Computed values

Formula & Symmetry & Method & Remark & Formation energy from the elements [eV/atom] \\
\hline
RbK2LaCl6 & R3 & MACE-MPA-0 (machine-learned potential) & - & -2.3 \\
Ga2BiSbSe8 & Cmmm & HSE & - & 0.0 \\
CaGeBr4 & C2/m & DFT-LDA & doubtful: it includes the strain energy of another functional's geometry & -1.6 \\
Ga3AlP2N2 & Cmm2 & GGA-PBEsol & - & -0.4 \\